First-principles data

TM predicts that Ru substituting for Ti in Ti2C (space group I41/amd) (1 in 16) (remark: doubtful: it includes the strain energy of another functional's geometry) has a substitution energy of 1.43 eV.
mBEEF gives Bi incorporated on the Cd sublattice (BiCd) in CdGe<sub>2</sub>O<sub>5</sub> (space group P-1) (1 in 4) (remark: doubtful: it includes the strain energy of another functional's geometry) a substitution energy of 2.02 eV.
TM gives S incorporated on the Se sublattice (SSe) in palladium selenide Pd<sub>2</sub>Se<sub>3</sub> (space group R-3c) (1 in 24) (remark: doubtful: it includes the strain energy of another functional's geometry) a substitution energy of 0.07 eV.
PBEsol predicts that Ge incorporated on the Al sublattice (GeAl) (site 1 of 7) in Al<sub>7</sub>GaP<sub>7</sub>As (space group Cm) (1 in 14) has a substitution energy of 1.68 eV.
r²SCAN+D3(BJ) gives Ce incorporated on the W sublattice (CeW) in 2H-WSe<sub>2</sub> (1 in 8) (remark: doubtful) a substitution energy of 0.16 eV.
LDA gives N incorporated on the O sublattice (NO) (4-fold site) in calcium copper oxide CaCu<sub>2</sub>O<sub>3</sub> (space group Pmmn) (1 in 24) (remark: doubtful: it includes the strain energy of another functional's geometry) a substitution energy of 3.79 eV.
PBEsol predicts that Ga incorporated on the Sn sublattice (GaSn) (site 2 of 2) in MgSn<sub>3</sub> intermetallic (space group I4/mmm) (1 in 24) has a substitution energy of 0.02 eV.
optB88-vdW predicts that Lu incorporated on the Hf sublattice (LuHf) (site 2 of 4) in Hf<sub>4</sub>S<sub>3</sub>Se<sub>4</sub>Te (space group P3m1) (1 in 12) (remark: doubtful: it includes the strain energy of another functional's geometry) has a substitution energy of 0.01 eV.
PET-MAD-S 1.6+D3(BJ) (machine-learned potential) predicts that P substituting for S in HfSSe (space group P-1) (1 in 12) has a substitution energy of 2.45 eV.
SevenNet-l3i5 (machine-learned potential) predicts that Cu incorporated on the Ni sublattice (CuNi) in MgCeNi<sub>4</sub> intermetallic (space group F-43m) (1 in 32) has a substitution energy of 0.40 eV.
PET-OMAD-S (machine-learned potential) predicts that Cl substituting for S (site 4 of 4) in Pt5S4Se3Te3 (space group P1) (1 in 8) (remark: doubtful: it includes the strain energy of another functional's geometry) has a substitution energy of 0.17 eV.
BEEF-vdW gives F incorporated on the H sublattice (FH) in perovskite NiLiH<sub>3</sub> (1 in 24) a substitution energy of -2.54 eV.
MACE-MPA-0+D3(BJ) (machine-learned potential) gives In incorporated on the Ga sublattice (InGa) in silver zinc gallium selenide AgZn<sub>2</sub>GaSe<sub>4</sub> (space group Pm) (1 in 4) a substitution energy of 0.08 eV.
HSE06 gives C incorporated on the N sublattice (CN) (5-fold site) in calcium manganese nitride Ca<sub>3</sub>MnN<sub>3</sub> (space group Cmcm) (1 in 12) a substitution energy of 2.42 eV.
vdW-DF2 gives Zn incorporated on the Pd sublattice (ZnPd) in CaPd<sub>2</sub>Au<sub>4</sub> intermetallic (space group I4/mmm) (1 in 8) (remark: doubtful: it includes the strain energy of another functional's geometry) a substitution energy of -0.58 eV.
r²SCAN+D4 predicts that Ga incorporated on the Hg sublattice (GaHg) in HgB<sub>4</sub>O<sub>7</sub> (space group Pmn2<sub>1</sub>) (1 in 4) has a substitution energy of -1.26 eV.
r²SCAN+SOC gives Li incorporated on the Ag sublattice (LiAg) in AgIn intermetallic (space group P6/mmm) (1 in 18) (remark: doubtful: it includes the strain energy of another functional's geometry) a substitution energy of -0.59 eV.
r²SCAN+SOC gives Hg incorporated on the Zn sublattice (HgZn) (next to 1 Rh, 9 Ti and 4 Zn) in Ti<sub>3</sub>RhZn<sub>2</sub> intermetallic (space group P4mm) (1 in 8) (remark: doubtful: it includes the strain energy of another functional's geometry) a substitution energy of 0.24 eV.
PBEsol predicts that Cl substituting for O (3-fold site) in Na2BiSbO4 (space group C2) (1 in 16) has a substitution energy of 1.72 eV.
r2SCAN gives In substituting for Ir in Y2Ir2O7 (space group Fd-3m) (1 in 8) a substitution energy of -1.74 eV.
LDA predicts that Sn incorporated on the As sublattice (SnAs) (site 6 of 6) in Ga<sub>8</sub>PAs<sub>6</sub>Sb (space group Pm) (1 in 12) (remark: doubtful: it includes the strain energy of another functional's geometry) has a substitution energy of 1.38 eV.
rVV10 predicts that Br incorporated on the Se sublattice (BrSe) (site 1 of 4) in titanium zirconium tantalum selenide TiZr<sub>2</sub>TaSe<sub>8</sub> (space group C2/m) (1 in 16) has a substitution energy of -0.47 eV.
PBEsol predicts that Na incorporated on the vanadium sublattice (Na<sub>V</sub>) in orthorhombic V<sub>2</sub>O<sub>5</sub> (space group Pmmn) (1 in 8) has a substitution energy of 6.72 eV.
PBEsol gives Bi incorporated on the Se sublattice (BiSe) (next to 3 Cd and 1 Zn) in Zn<sub>5</sub>Cd<sub>3</sub>S<sub>5</sub>Se<sub>3</sub> (space group Pm) (1 in 6) (remark: doubtful) a substitution energy of 2.56 eV.
PBEsol predicts that Zr incorporated on the Ti sublattice (ZrTi) (site 5 of 5) in Ti<sub>5</sub>HfC<sub>2</sub>N<sub>4</sub> (space group Pmm2) (1 in 20) has a substitution energy of 0.14 eV.
PBEsol gives Pb incorporated on the Ti sublattice (PbTi) in TiAu<sub>4</sub> intermetallic (space group C2/m) (1 in 6) a substitution energy of 2.13 eV.
LDA gives Cd incorporated on the Zr sublattice (CdZr) in m-ZrO<sub>2</sub> (1 in 8) (remark: doubtful: it includes the strain energy of another functional's geometry) a substitution energy of 11.59 eV.
PBEsol gives Si incorporated on the Al sublattice (SiAl) in SrTaIr<sub>2</sub>Al intermetallic (space group I-4m2) (1 in 5) a substitution energy of 0.02 eV.
r2SCAN gives W incorporated on the Zr sublattice (WZr) (next to 4 Hf, 4 Zn and 4 Zr) in HfZr<sub>4</sub>Zn<sub>3</sub> intermetallic (space group P4/mmm) (1 in 16) a substitution energy of 1.35 eV.
r²SCAN+SOC predicts that Sn substituting for Al in Ta4NiAl (space group P4/mcc) (1 in 4) (remark: doubtful: it includes the strain energy of another functional's geometry) has a substitution energy of 0.93 eV.
PET-OMat-S (machine-learned potential) predicts that Al incorporated on the Pt sublattice (AlPt) in Ba<sub>2</sub>PtZn<sub>3</sub>Ga<sub>4</sub> intermetallic (space group P-4m2) (1 in 4) has a substitution energy of 0.83 eV.
HSE06 gives Zr incorporated on the La sublattice (ZrLa) in SrLaY<sub>2</sub>Co intermetallic (space group P2/m) (1 in 6) a substitution energy of 0.68 eV.